r2SCAN+rVV10 gives Pd4Pt5 (I4/mmm) a current spin polarization (I_maj − I_min)/(I_maj + I_min) of -4 %, a r.m.s. velocity on the Fermi surface of 3.93 10⁵ m/s, a smallest principal value of the plasma frequency tensor of 6.69 eV, a product of bulk resistivity and electron mean free path of 5.2 10⁻¹⁶ Ω m², a ρ_0λ along the optimal transport axis of 5.2 10⁻¹⁶ Ω m² and a ρλ figure of merit along the least favorable axis of 5.3 10⁻¹⁶ Ω m².
r2SCAN+rVV10 gives Th6PtC4 (Cmcm) a V/N of 21.2 Å3/atom.
r²SCAN predicts that Sc4GeS2 (Cmcm) has a mass density of 3.87 g/cm³, a signed distance to the hull of all other phases (positive above) of 27 meV/atom, an atomisation energy per atom of 5.24 eV per atom and an electronic density of states at the Fermi level N(E_F) of 0.65 per eV per atom.
r²SCAN predicts that the (121) surface plane of Al5P3Se3 (Pmm2) has an E_surf of 0.90 J/m2.
r²SCAN gives RbGd2CuS4 (Cmcm) a bulk modulus K of 56 GPa.
r²SCAN gives MnInAlS4 (I-4) a maximum atomic magnetic moment μ_max of 4.22 μ_B, a net magnetization of 0.00 T and a FM stabilisation energy against the most favourable competing order of -5 meV per magnetic atom.
r2SCAN, from the optical spectrum gives Li2Cu3Ge (R-3m) a plasma frequency ω_p of the free electrons of 6.14 eV.
r²SCAN predicts that MgZnGa2 (Pnma) has a net magnetization of 0.00 Bohr magnetons per atom.
r2SCAN+rVV10 gives the (310) surface plane of Na8Cd (I4/mmm) an E_surf of 0.31 J/m2.
r²SCAN gives Cs4Tl2O (R-3m) a difference in %R between polarizations (λ = 633 nm) of 8 points, a ⟨ε_2^inter⟩ (λ = 800–2500 nm) of 5.0, a mean absorption cross section per unit volume of a small sphere in water at wavelengths from 700 to 1350 nm of 3.1 μm² per μm³ and a mean absorption cross section per unit volume of a small sphere in water at wavelengths from 400 to 700 nm of 30.4 μm² per μm³.
Boltzmann equation in r2SCAN predicts that B-type Gd2O3 (remark: without scattering by spins) has a ratio of maximum to minimum directional lattice thermal conductivity at 300 K from the Boltzmann transport equation with the r2SCAN functional of 1.32, a r2SCAN phonon thermal conductivity κ_ph in the direction of poorest heat conduction at 300 K of 2.43 W/m-K and a κ_l,avg (300 K, phonon BTE, r2SCAN) of 2.89 W/m-K. Measurements on Gd2O3 (Ia-3) find a thermal conductivity of 0.1 W/(cm K).
r²SCAN predicts that PbGa2O5 (Cmcm) (gap: HSE06, wavelength: 589, thickness: 500) has a theoretical Kane energy parameter of the lowest vertical band-to-band transition of 0.00 eV.
r2SCAN+U predicts that Ca3Fe2Hf2SiO12 (I4_1/acd) has a rigidity modulus of 68 GPa and an E of 174 GPa.
r²SCAN gives CuGa2AsTe2 (I-4m2) a BTE-calculated LTC along the a axis at 300 K using r2SCAN of 15.23 W/m-K, a κ_lat,b (300 K, BTE, r2SCAN) of 15.23 W/m-K, a phonon thermal conductivity along the c axis at 300 K from r2SCAN Boltzmann transport calculations of 9.09 W/m-K, a thermal-conductivity-weighted median phonon mean free path at 300 K from r2SCAN BTE calculations of 111.4 nm, a κ_L (avg., isotopically pure, 300 K, r2SCAN-BTE) of 13.57 W/m-K and a proportion of heat-carrying phonon scattering due to four-phonon interactions in an r2SCAN BTE calculation at 300 K of 13.7 %.
r²SCAN gives the (010) surface plane of NbO(PO4) (Cc) an E_surf of 1.29 J/m2.
r²SCAN predicts that NaLi2Ag2 (P4/mmm) has a bulk modulus K of 25 GPa.
GGA-PBEsol gives TiV2C3 (P-3m1) an electrical resistivity of a square nanowire 8 nm wide at 300 K of 49.3 uOhm cm.
r²SCAN predicts that CuZr4S8 (F-43m) has a photon-energy span of the optically clear window above the lowest-lying plasmon mode of 0.32 eV, a hyperbolic window width ΔE of 0.00 eV, a C* (CIE L*C*h) of 8, a lightness index L* of 67, a colour coordinate a* of 2 and a b* color value (+ yellow, − blue) of 7.
AMSET without the carriers' screening of phonons (r2SCAN's bands fitted to HSE06's, with spin-orbit coupling) gives rhombohedral Al4C3 a POP share of the total hole scattering rate at 900 K (pure crystal) of 86 %, a ratio of the maximum p-type power factor along the best axis to the worst-axis power factor at the same carrier concentration (AMSET, 900 K) of 5.6, a p-type PF_max (AMSET, best axis, 900 K) of 18.5 μW/(cm K²), an AMSET electrical conductivity at 900 K for a hole concentration of 10¹⁹ cm⁻³ of 5 S/cm and an AMSET-calculated mobility at 900 K for a hole concentration of 10¹⁹ cm⁻³ of 3 cm2/V·s.
r2SCAN+rVV10 predicts that CaAg2SiSe4 (I222) has a net magnetization of 0.00 Bohr magnetons per atom.
GGA-PBEsol predicts that Zr4Co2In5 (P2/m) has a rigidity modulus of 59 GPa and an E of 148 GPa.
r²SCAN gives the (001) surface of NaIrP (P4/nmm) an E_vac − E_F of 2.27 eV.
r2SCAN+rVV10 gives Ir3S8 (R-3) a V/N of 16.5 Å3/atom.
r2SCAN+rVV10 predicts that PbLa2O2 (I4/mmm) has a V/N of 23.9 Å3/atom.